DFT results

Calculations on tetragonal AuBr3Cs perovskite (space group I4/mmm) with the RPA on formation and cohesion (on r²SCAN's orbitals) yield a formation energy E_f at the RPA level of -0.99 eV atom⁻¹. With the RPA on formation and cohesion (on r²SCAN's orbitals), we obtain for Ba2LaTaO6 (space group C2/m) a formation energy E_f at the RPA level of -3.35 eV atom⁻¹. With the RPA on formation and cohesion (on r²SCAN's orbitals), we obtain for Hg2Y (space group P6/mmm) a formation energy E_f at the RPA level of -0.51 eV atom⁻¹ and an E_coh (RPA) of 2.20 eV atom⁻¹. With the RPA on formation and cohesion (on r²SCAN's orbitals), we obtain for AsISr2 (space group R-3m) (remark: from grey As) a formation energy E_f at the RPA level of -1.66 eV atom⁻¹. Calculations on AlPt4Zr (space group I4/mmm) with the RPA on formation and cohesion (on r²SCAN's orbitals) (remark: from hcp Zr) yield a formation energy E_f at the RPA level of -1.09 eV atom⁻¹. With the RPA on formation and cohesion (on r²SCAN's orbitals), we obtain for H6LaY2 (space group P4/mmm) a formation energy E_f at the RPA level of -0.72 eV atom⁻¹. With the RPA on formation and cohesion (on r²SCAN's orbitals), we obtain for CaNaO4V (space group Cmcm) a formation energy E_f at the RPA level of -2.76 eV atom⁻¹. Calculations on Al6O18Sr7Zr (space group R-3) with the RPA on formation and cohesion (on r²SCAN's orbitals) (remark: from hcp Zr) yield a formation energy E_f at the RPA level of -3.33 eV atom⁻¹. Calculations on BeB2C2 (space group Pmmn) with the RPA on formation and cohesion (on r²SCAN's orbitals) yield a formation energy E_f at the RPA level of -0.19 eV atom⁻¹ and an E_coh (RPA) of 5.90 eV atom⁻¹. With the RPA on formation and cohesion (on r²SCAN's orbitals), we obtain for caesium cyanide (CsCN) (space group R3m) a formation energy E_f at the RPA level of -0.46 eV atom⁻¹. As measured, CsCN (Pm-3m) has a formation enthalpy of -27 kcal/mol, or -0.39 eV/atom (298 K). Calculations on Ge3Nb2Sc3 (space group P63/mcm) with the RPA on formation and cohesion (on r²SCAN's orbitals) yield a formation energy E_f at the RPA level of -0.77 eV atom⁻¹ and an E_coh (RPA) of 5.44 eV atom⁻¹. With the RPA on formation and cohesion (on r²SCAN's orbitals), we obtain for CO2 (space group Pa-3) a formation energy E_f at the RPA level of -1.39 eV atom⁻¹ and an E_coh (RPA) of 5.39 eV atom⁻¹.